Calculated properties

## ullmannite-type IrSbSe
r2SCAN results
electron effective mass: 1.14 m_e

## cubic ZrPH (F-43m)
r2SCAN results
magnetization M: 0.00 μ_B/atom

## rhombohedral ScHfI6 (R-3)
r²SCAN+rVV10 results
magnetization M: 0.00 μ_B/atom

## cubic LuYRh2 (Fm-3m)
isotropic Eliashberg theory in r²SCAN results
isotropic Eliashberg T_c (r2SCAN): 0.0 K

## orthorhombic NbSi (Cmcm)
r2SCAN results
crystal density: 6.55 g/cm3
E_coh per atom: 6.16 eV per atom
DOS at E_F: 0.512 per eV per atom

## CsCl-type LiTl, wavelength: 532, thickness: 10
r²SCAN, for the best-conducting or the mean polarisation results
lowest plasmon energy ħω_p (highest-conductivity or averaged polarization): 10.34 eV

## Ba2TiSnO6 (Fm-3m), temperature: 600, doping: 21
a constant relaxation time in r²SCAN with spin-orbit coupling results
Seebeck coefficient at 600 K and an electron concentration of 10²¹ cm⁻³ in the constant relaxation time approximation: -262 μV K⁻¹
Seebeck coefficient at 600 K and a hole concentration of 10²¹ cm⁻³ in the constant relaxation time approximation: 216 μV K⁻¹

## Ca4MgHg5 (P4/mmm)
r2SCAN results
calculated E_gap: 0.00 eV

## Ba2IrTaO6 (Fm-3m)
r²SCAN+rVV10 results
ε(0): 18.4

## cubic Ti3AlH (Pm-3m)
r2SCAN results
formation energy per atom: -0.41 eV per atom

## tetragonal Na5As2H (P4mm)
r²SCAN with independent particles and r²SCAN's gap, at long wavelengths results
long-wavelength birefringence in the independent-particle approximation: 0.135
zero-frequency IPA refractive index n(0): 2.54

## trigonal TlZn2SbTe4 (P-3m1)
r²SCAN, of the electrons alone, at long wavelengths results
birefringence: 0.257
refractive index: 3.688

## monoclinic calcium monoaluminate (C2)
r2SCAN results
ε(0): 14.8

## Laves phase CsBi2 (Fd-3m)
r2SCAN results
magnetization M: 0.00 μ_B/atom

## 1T-silicon ditelluride
PBEsol results
phonon contribution to the resistivity at room temperature along the best-conducting axis: 45.75 μΩ-cm
resistivity anisotropy ρ_max/ρ_min: 5.34
electron-phonon resistivity at 77 K in the Ziman approximation: 12.93 μΩ-cm
relative temperature coefficient of the electron-phonon resistivity, d(ln ρ)/dT, at room temperature: 0.348 % per K
electron momentum relaxation time at room temperature (Drude model): 4.5 fs
plasma frequency (PBEsol): 4.15 eV

## orthorhombic YZn3 (Pnma)
r²SCAN, from the Fermi surface results
mean plasma energy ħω_p: 3.77 eV

## monoclinic ZnAl2As4 (P21), temperature: 300, bands: hse06, carriers: holes, doping: 19
perturbation theory (r²SCAN) results
optical dielectric constant (AMSET input): 9.7

## cubic LiRuCuSi (F-43m)
PBEsol results
magnetization M: 0.00 μ_B/atom

## antiperovskite Sr3SbN (Pm-3m)
r²SCAN+rVV10 results
ε(0): 27.3

## trigonal CaLa2GeBr4 (P-3m1), gap: G0W0, wavelength: 1064, thickness: 500
r²SCAN+rVV10 with independent particles and G0W0's gap, at long wavelengths results
zero-frequency IPA refractive index n(0): 2.82
long-wavelength birefringence in the independent-particle approximation: 0.610

## rhombohedral Cs2Nb3Sn5I (R-3m)
r²SCAN, from the Fermi surface results
mean plasma energy ħω_p: 3.19 eV

## hexagonal LiCaP (P63/mmc)
r²SCAN+rVV10 results
atomic volume: 19.1 Å³ per atom

## tetragonal Cs2HgF4 (I4/mmm)
G0W0@r²SCAN (with r²SCAN's spin-orbit coupling added) results
calculated min. direct gap (G0W0, incl. SOC): 6.39 eV
lowest direct bandgap relative to the fundamental bandgap (one-shot GW with spin-orbit interaction): 1.67 eV

## hexagonal Sc2PbTe (P-6m2), wavelength: 633, thickness: 10
r²SCAN+rVV10, from the optical spectrum results
plasma frequency of the conduction electrons: 2.44 eV